Calculated properties

Compound	Space group	Case	measured	Functional	Remark	Surface formation energy [J m⁻²]
HfRh3	Pm-3m	(111) surface, 9.1 Å film	-	optB88-vdW	doubtful: it includes the strain energy of another functional's geometry	2.32
ordered PtGe0.5Si0.5	Pmc2_1, no. 26	(010) face, 18.3 Å thick	-	GGA-PBEsol	doubtful: it includes the strain energy of another functional's geometry	2.03
tetragonal tungsten disilicide	-	(001) face, 15.7 Å thick	-	GGA-PBE	-	2.50
B4 magnesium selenide	-	(11-20) face, 6.3 Å thick	-	PW91	-	0.48
ordered Hf0.5Zr0.5N	I4_1/amd, no. 141	(001) face, 9.0 Å thick	-	PET-OMAD-S (machine-learned potential)	-	1.43
InGaS3	R32, no. 155	(10-10) face, 7.4 Å thick	-	PBE+D4	doubtful: it includes the strain energy of another functional's geometry	0.31
Ga2CO	P3m1, no. 156	(11-20) face, 10.0 Å thick	-	PBE+D3(BJ)	doubtful: it includes the strain energy of another functional's geometry	1.32
BeZnSe2	P3m1, no. 156	(11-20) face, 3.9 Å thick	-	PET-OMat-S (machine-learned potential)	-	0.21
permingeatite (Cu3SbSe4)	-	(100) face, 11.3 Å thick	-	GGA-PBEsol	doubtful: the cell's symmetry or starting geometry may have kept it from a lower structure	0.76
Ti2CN	R-3m	(10-10) surface, 3.5 Å film	-	r²SCAN	doubtful: it includes the strain energy of another functional's geometry	2.91
HfTiO4	I41/amd	(110) surface, 9.6 Å film	-	GGA-PBE	-	0.82
TaTiRu2	P4/mmm	(110) surface, 8.7 Å film	-	PET-OMat-S (machine-learned potential)	-	2.23
ordered Cd0.4Zn0.6S	R3m, no. 160	(11-20) face, 3.9 Å thick	-	GGA-PBEsol	-	0.35
RhSn	P213	(001) surface, 7.7 Å film	-	GGA-PBEsol	-	1.20
CoNiCu	I4mm, no. 107	(110) face, 7.1 Å thick	-	r²SCAN	doubtful: it includes the strain energy of another functional's geometry	2.20
body-centered cubic molybdenum	-	(001) face, 9.5 Å thick	Mo (Im-3m): mean surface energy 1.96 J/m² (solid-vapor, at the melting point)	r²SCAN	doubtful: it includes the strain energy of another functional's geometry	3.43
PdAuSn2	P-3m1, no. 164	(11-20) face, 4.2 Å thick	-	MACE-MPA-0 (machine-learned potential)	-	0.62
WMo2Si6	C222	(001) surface, 6.6 Å film	-	SevenNet-0 (machine-learned potential)	-	1.11
ZrTaC2	R-3m	(11-20) surface, 8.0 Å film	-	MACE-MPA-0 (machine-learned potential)	-	3.01
L12 trinickel silicide	-	(111) face, 6.0 Å thick	-	GGA-PBEsol	-	2.20
ordered In0.6Ga0.4P0.6As0.4	R3m, no. 160	(11-20) face, 4.1 Å thick	-	r²SCAN	doubtful: it includes the strain energy of another functional's geometry	0.53
LuSc2N3	P-3m1, no. 164	(10-10) face, 11.2 Å thick	-	GGA-PBEsol	-	3.40
ThB12 (thorium dodecaboride)	Fm-3m, no. 225	(001) face, 7.6 Å thick	-	PET-OMat-S (machine-learned potential)	-	3.05
orthorhombic LaGaO3	Pnma	(001) surface, 5.5 Å film	-	MACE-MPA-0 (machine-learned potential)	-	1.02
Cr	Im-3m	(001) surface, 5.6 Å film	Cr (bcc, Im-3m): mean surface energy 2.2 J/m²	MEAM (force field)	-	2.35
AuInSn2	P4/mmm	(110) surface, 9.7 Å film	-	GGA-PBEsol	-	0.45
Co2GaAs	P2_1, no. 4	(001) face, 9.4 Å thick	-	GGA-PBE	-	1.09
NiAuCu2In2	P3m1, no. 156	(11-20) face, 4.4 Å thick	-	MACE-MPA-0 (machine-learned potential)	-	0.67
BaSrSi4	C2221	(110) surface, 6.7 Å film	-	PET-MAD-S 1.6+D3(BJ) (machine-learned potential)	-	0.98
Ru2Pt	Immm	(010) surface, 7.6 Å film	-	GGA-PBE	-	2.81
delafossite PdCoO2	R-3m	(11-20) surface, 8.4 Å film	-	GGA-PBE	doubtful: it includes the strain energy of another functional's geometry	1.49
SrCrO4	P21/c	(001) surface, 6.9 Å film	-	GGA-PBEsol	doubtful	0.30